First-principles data

HSE06 + spin-orbit coupling run on Al0.125Ga0.875N/GaN on AlN(0001) (remark: this method failed a lab check: barrier for holes) finished: valence band offset of Al0.125Ga0.875N with respect to GaN = -0.117 eV
r2SCAN+rVV10 with HSE06 band edges run on Au(111) [Fm-3m]/MgGeN2(100) [Pna21] (remark: this method failed a lab check: a barrier's change between two metals on one substrate) finished: electron Schottky barrier = 2.29 eV, hole Schottky barrier = 1.88 eV
r²SCAN run on Ca4PbTi3O12 in No. 4 finished: calculated band gap = 2.74 eV
r2SCAN+rVV10 with HSE06 band edges run on Cmcm CsCuO(100) on Pnna GeAsSe(001) finished: valence band offset of CsCuO with respect to GeAsSe = 1.40 eV, conduction band offset of CsCuO with respect to GeAsSe = 1.31 eV
r2SCAN+rVV10 with HSE06 band edges run on Fe(110) [Im-3m]/HfO2(10-1) [P21/c] (remark: this method failed a lab check: a barrier's change between two metals on one substrate) finished: electron Schottky barrier = 1.90 eV, hole Schottky barrier = 3.77 eV
r2SCAN+rVV10 run on F-43m ScNiBi(110) on P42/nmc HfO2(100) finished: interfacial work of separation = 1.67 J/m^2, d_min (film–substrate) = 2.02 Å, interface dipole potential = 1.72 eV
r2SCAN+rVV10 run on C(111) [Fd-3m] on Ag5SbS4(010) [Cmc21] finished: d_min (film–substrate) = 1.83 Å
r2SCAN+rVV10 with HSE06 band edges run on TiO2(100) [P42/mnm]/YNbO4(010) [C2/c] finished: valence band offset of TiO2 with respect to YNbO4 = 0.525 eV, conduction band offset of TiO2 with respect to YNbO4 = -1.28 eV
dielectric-dependent PBE0 run on a-B2O3/GaN insulator-semiconductor interface (remark: a learned potential made the glass) finished: calculated E_g,ins = 10.4 eV
r2SCAN+rVV10 with HSE06 band edges run on NaCl(110) [Fm-3m]/CaBr2(010) [Pnnm] finished: valence band offset of NaCl with respect to CaBr2 = -1.64 eV, conduction band offset of NaCl with respect to CaBr2 = -0.841 eV
r2SCAN+rVV10 with HSE06 band edges run on RuIn3(100) [P42/mnm]/Si2N2O(110) [Cmc21] finished: valence band offset of RuIn3 with respect to Si2N2O = 1.92 eV, conduction band offset of RuIn3 with respect to Si2N2O = -4.17 eV
r2SCAN+rVV10 run on I4/mmm MoSi2(110) on P63/mmc BN(0001) (remark: this method failed a lab check: work of separation) finished: interfacial work of separation = 0.438 J/m^2
r²SCAN run on rhombohedral molybdenum diboride finished: calculated band gap = 0.00 eV; vs measured: MoB2 (phase not stated): band gap = 0 eV (a metal, no gap)
r2SCAN+rVV10 with HSE06 band edges run on Pt(100) [Fm-3m]/Zn2SnO4(001) [Imma] [spinel (100)] (remark: this method failed a lab check: a barrier's change between two metals on one substrate) finished: electron Schottky barrier = 0.655 eV, hole Schottky barrier = 2.16 eV
r2SCAN+rVV10 with HSE06 band edges run on SnSe2 on TeO2 finished: conduction band offset of SnSe2 with respect to TeO2 = -2.08 eV
r2SCAN+rVV10 run on ZnTe(110) [F-43m] on BaHBr(001) [P4/nmm] finished: interfacial work of separation = 0.156 J/m^2, d_min (film–substrate) = 3.55 Å, interface dipole potential = -0.204 eV
r2SCAN+rVV10 run on Al(110) [Fm-3m] on TlBr(110) [Pm-3m] finished: d_min (film–substrate) = 2.56 Å, interface dipole potential = 0.317 eV
r²SCAN run on Ti2Ir5Ga in No. 123, (100)-oriented surface finished: surface energy σ = 2.65 J/m^2
r2SCAN+rVV10 run on P-3m1 TiTe2(0001) on F-43m ZnS(111)A (remark: this method failed a lab check: work of separation) finished: interfacial work of separation = 0.440 J/m^2
r²SCAN run on Ni5ZnGa2 in No. 65 finished: modulus of elasticity in shear = 87 GPa, Young's modulus (Y) = 226 GPa
HSE06 + spin-orbit coupling run on CdTe0.4375S0.5625–Zn0.375Cd0.625Se0.6875Te0.3125 heterointerface, pseudomorphic on ZnTe(110) finished: conduction band offset of Zn0.375Cd0.625Se0.6875Te0.3125 with respect to CdTe0.4375S0.5625 = 0.0431 eV, valence band offset of CdTe0.4375S0.5625 with respect to Zn0.375Cd0.625Se0.6875Te0.3125 = -0.0363 eV, calculated energy gap of CdTe0.4375S0.5625 = 1.31 eV, calculated energy gap of Zn0.375Cd0.625Se0.6875Te0.3125 = 1.32 eV
r2SCAN+rVV10 run on SrO(100) [Fm-3m] on Sr3BiN(100) [Pm-3m] finished: interfacial work of separation = 0.803 J/m^2, d_min (film–substrate) = 2.49 Å, interface dipole potential = -0.569 eV
derived from HSE06 and from an estimate of the branch point (r2SCAN) run on InGa3O6 in No. 2 finished: shifted branch-point energy relative to the conduction band minimum = -0.15 eV
r²SCAN run on CsBaZn[B(OH)4]F4 in No. 82 finished: ρ_calc = 3.70 g cm⁻³, decomposition energy ΔE_d (compound minus competing phases) = 57 meV/atom, cohesive energy (E_coh) = 4.43 eV/atom